Calculated properties

Formula & Space group & System & Functional & Remark & Result & experiment \\
\hline
C₂₀H₁₂As₄S₄ & C2/c & - & rVV10 & - & formation energy 0.03 eV/atom & - \\
rhombohedral potassium metaniobate & - & shear strain of +2.25% between the [11-20] and [1-100] directions & r2SCAN & - & calculated smallest direct gap 3.583 eV & - \\
ordered Cd₀.₈₇₅Hg₀.₁₂₅S₀.₈₇₅Se₀.₁₂₅ & R3m & under uniaxial strain of -1% in the [0001] direction & r2SCAN & - & lattice constant a 4.199 Å; lattice constant c 81.27 Å; density 5.181 g/cm³; mean distance to the nearest neighbour 2.552 Å; shortest distance from Se to its first shell of neighbours 2.636 Å; longest distance from Se to its first shell of neighbours 2.649 Å & - \\
Co₄MoNb & F-43m & - & vdW-DF2 & - & volume 13.1 Å³/atom & - \\
Al₅Pt₂Co & I4/mmm & - & MACE-MPA-0 (machine-learned potential) & - & shear modulus (Hill average) 58.99 GPa; Young's modulus (Hill average) 156.0 GPa; elastic constant C11 230.6 GPa; elastic constant C12 119.7 GPa; elastic constant C13 117.3 GPa; elastic constant C33 166.7 GPa & - \\
Ti2PdS6 & P-1 & - & SevenNet-0+D3(BJ) (machine-learned potential) & - & volume 17.9 Å³/atom & - \\
Al₂AuAgS₄ & P222₁ & - & r2SCAN & doubtful & hole mass (harmonic mean over directions) 0.972 m_e & - \\
SnIrMnTi & F-43m & - & SCAN & - & calculated smallest direct gap 0.972 eV & - \\
SmLiO2 & R-3m & - & MACE-MPA-0 (machine-learned potential) & - & shear modulus (Hill average) 25.06 GPa; Young's modulus (Hill average) 69.00 GPa; elastic constant C11 167.6 GPa; elastic constant C12 58.15 GPa; elastic constant C13 45.99 GPa; elastic constant C33 205.0 GPa & - \\
GeAs2Te4 & R-3m & - & rev-vdW-DF2 & - & lattice constant a 4.125 Å; lattice constant c 39.60 Å; density 6.255 g/cm³; mean distance to the nearest neighbour 2.902 Å; shortest distance from As to its first shell of neighbours 2.857 Å; longest distance from As to its first shell of neighbours 3.017 Å & a = 4.083, c = 40.38 Å (trigonal), density 6.26 g/cm³ (trigonal, X-ray density) \\
Pd₂SbTe₃ & P-3m1 & - & PET-OMat-S (machine-learned potential) & without LO-TO splitting & highest zone-center phonon 188 cm-1 & - \\
ScTiFe2C & P4/mmm & - & PET-OMat-S (machine-learned potential) & - & elastic constant C44 20.91 GPa; Poisson's ratio (Hill average) 0.354; longitudinal speed of sound in a polycrystal 5.950 km/s; transverse speed of sound in a polycrystal 2.831 km/s; elastic Debye temperature 408.8 K & - \\